tetragonal Cs2Li4O3 (space group I4/mmm); optB86b-vdW; density 4.35 g/cm³; energy above competing phases 38 meV/atom
monoclinic LiCa2Mg2AlN4 (space group C2/m); r2SCAN meta-GGA; density 2.98 g/cm³; energy above competing phases 31 meV/atom
cubic CoSeS (space group P213); r2SCAN meta-GGA; density 6.07 g/cm³; energy above competing phases 24 meV/atom; cohesive energy 3.78 eV/atom; states at Fermi level 0.29 per eV per atom
Zr3Al4C6 (space group R-3m); r2SCAN meta-GGA; density 4.76 g/cm³; energy above competing phases 33 meV/atom; cohesive energy 6.52 eV/atom; states at Fermi level 0.15 per eV per atom
Li2Al2W3TeO16 (space group Cmm2); r2SCAN meta-GGA; density 6.75 g/cm³; energy above competing phases 70 meV/atom; cohesive energy 5.72 eV/atom
orthorhombic Ba3Si (space group Cmcm); r2SCAN+rVV10; density 4.02 g/cm³; energy above competing phases 52 meV/atom; cohesive energy 3.18 eV/atom
Mg2OsBr6 (space group R-3); r2SCAN+rVV10; density 5.25 g/cm³; cohesive energy 3.37 eV/atom
rhombohedral CaLa2Pd2 (space group R-3); r2SCAN meta-GGA; density 6.41 g/cm³; energy above competing phases 6 meV/atom; cohesive energy 4.30 eV/atom; states at Fermi level 0.81 per eV per atom
Hf (space group Amm2); r2SCAN meta-GGA; density 13.08 g/cm³; energy above competing phases 99 meV/atom; cohesive energy 6.26 eV/atom; states at Fermi level 0.73 per eV per atom; vs experiment: Hf (P63/mmc): cohesive energy = 607 kJ/mol (atomization enthalpy at 298 K); Hf (hexagonal, P63/mmc): density = 13.31 g/cm³ (298 K)
orthorhombic Zn2InGa2As3Te2 (space group Imm2); r2SCAN+rVV10; density 5.58 g/cm³; energy above competing phases 32 meV/atom; cohesive energy 3.06 eV/atom
tetragonal NaLa5S8 (space group I-4); r2SCAN+rVV10; density 4.89 g/cm³; energy above competing phases -18 meV/atom; cohesive energy 5.79 eV/atom
rhombohedral Rb2Co3Ni6In6Sn5 (space group R-3m); r2SCAN+rVV10; density 7.35 g/cm³; cohesive energy 3.76 eV/atom; states at Fermi level 0.409 per eV per atom
BaMgO2 (space group Cmcm); r2SCAN meta-GGA; density 5.11 g/cm³; energy above competing phases 72 meV/atom; cohesive energy 5.15 eV/atom
trigonal Ni2Cu5Sn4Sb4 (space group P-3m1); r2SCAN meta-GGA; density 8.06 g/cm³; energy above competing phases 33 meV/atom; cohesive energy 3.51 eV/atom; states at Fermi level 0.37 per eV per atom
WC-type CrC (space group P-6m2); r2SCAN meta-GGA; density 6.49 g/cm³; energy above competing phases 89 meV/atom; cohesive energy 5.47 eV/atom; states at Fermi level 0.30 per eV per atom
rhombohedral Sc3V2C4 (space group R-3m); r2SCAN meta-GGA; density 4.31 g/cm³; energy above competing phases 88 meV/atom; cohesive energy 6.33 eV/atom; states at Fermi level 0.57 per eV per atom
Ta12SnSe3 (space group P4mm); r2SCAN+rVV10; density 14.09 g/cm³; energy above competing phases 57 meV/atom; cohesive energy 7.26 eV/atom; states at Fermi level 0.58 per eV per atom
hexagonal Zr5Mo2Si2C6 (space group P63/mmc); r2SCAN meta-GGA; density 6.39 g/cm³; cohesive energy 6.98 eV/atom; states at Fermi level 0.258 per eV per atom
cubic Ni4O3 (space group Pm-3m); r2SCAN meta-GGA; density 6.89 g/cm³; energy above competing phases 170 meV/atom; cohesive energy 4.71 eV/atom; states at Fermi level 0.11 per eV per atom
Bi5Sc3O12 (space group I-43m); r2SCAN meta-GGA; density 7.52 g/cm³; energy above competing phases 95 meV/atom; cohesive energy 5.03 eV/atom
tetragonal Ta10O11 (space group P4/mmm); r2SCAN meta-GGA; density 12.15 g/cm³; energy above competing phases 64 meV/atom; cohesive energy 7.50 eV/atom; states at Fermi level 0.19 per eV per atom
hexagonal GaF3 (space group P63/mmc); r2SCAN+D4; density 3.61 g/cm³; energy above competing phases 323 meV/atom; vs experiment: GaF3 (R-3c): density = 4.5 g/cm³
RuSbS (space group P21/c); r2SCAN+rVV10; density 7.70 g/cm³; energy above competing phases -36 meV/atom; cohesive energy 4.74 eV/atom; vs experiment: density = 7.76 g/cm³ (arsenopyrite type, 298 K, X-ray density)
Mg38GeO40 (space group P1); HSE06 hybrid DFT; density 3.67 g/cm³; energy above competing phases 20 meV/atom